According to TASK on r2SCAN geometries, a 3C-SiC crystal (F-43m) with 1.5×10²¹ thallium atoms per cubic centimeter incorporated on 3.12% of its carbon sites (periodically doped with neutral impurities, r2SCAN cell parameters from before doping, excluding SOC) (remark: not checked against measurements) has a theoretical second-lowest majority-spin in-gap impurity band, mean energy above the VBM of 1.81 eV, a theoretical minimum energy of the second-lowest majority-spin defect band within the gap, measured from the valence-band edge of 1.67 eV, a theoretical maximum energy of the second-lowest majority-spin in-gap impurity band above the VBM of 2.06 eV, a filling of the second-lowest spin-majority impurity band within the gap of 100 %, a share on Tl of the second-lowest majority-spin impurity band in the gap of 31 % and a projection of the second-lowest majority-spin in-gap impurity band onto the atoms adjacent to Tl of 23 %.